Calculated properties

## titanium diboride (space group No. 191), Be in solid solution, chemical potentials bounded by the elemental phases or spontaneous vacancy formation, competing compounds not considered
r²SCAN results
remark: this method missed its lab check; may not be converged with the cell's size; this route is in doubt
equilibrium activation energy of diffusion by Ti vacancies, from its most stable site (Ti-rich): 14.75 eV
equilibrium activation energy of diffusion by Ti vacancies, from its most stable site (B-rich): 6.61 eV

## RuTi (space group Pm-3m), dissolved Y, rich limits set by the pure elements or spontaneous vacancies, ignoring other compounds
optB86b-vdW on r2SCAN geometries results
remark: the same calculation in r2SCAN missed its lab check; this route is in doubt
equilibrium activation energy of diffusion by Ti vacancies, from its most stable site (Ru-rich): 4.31 eV
equilibrium activation energy of diffusion by Ti vacancies, from its most stable site (Ti-rich): 5.84 eV

## titanium nitride (space group No. 225), La in solid solution, chemical potentials bounded by the elemental phases or spontaneous vacancy formation, competing compounds not considered
RPBE on r2SCAN geometries results
remark: the same calculation in r2SCAN missed its lab check
equilibrium activation energy of diffusion by Ti vacancies, from its most stable site (Ti-rich): 4.69 eV
equilibrium activation energy of diffusion by Ti vacancies, from its most stable site (N-rich): 2.92 eV

## titanium carbide (space group No. 225), Ca in solid solution, chemical potentials bounded by the elemental phases or spontaneous vacancy formation, competing compounds not considered
optB86b-vdW on r2SCAN geometries results
remark: the same calculation in r2SCAN missed its lab check; this route is in doubt
equilibrium activation energy of diffusion by Ti vacancies, from its most stable site (Ti-rich): 8.08 eV
equilibrium activation energy of diffusion by Ti vacancies, from its most stable site (C-rich): 7.22 eV

## dititanium nitride (space group No. 136), Pd in solid solution, chemical potentials bounded by the elemental phases or spontaneous vacancy formation, competing compounds not considered
PBEsol on r2SCAN geometries results
remark: the same calculation in r2SCAN missed its lab check
equilibrium activation energy of diffusion by Ti vacancies, from its most stable site (Ti-rich): 5.86 eV
equilibrium activation energy of diffusion by Ti vacancies, from its most stable site (N-rich): 3.65 eV

## TiSi (space group Pnma), dissolved Ru, rich limits set by the pure elements or spontaneous vacancies, ignoring other compounds
PBEsol on r2SCAN geometries results
remark: the same calculation in r2SCAN missed its lab check
equilibrium activation energy of diffusion by Ti vacancies, from its most stable site (Ti-rich): 7.67 eV
equilibrium activation energy of diffusion by Ti vacancies, from its most stable site (Si-rich): 4.56 eV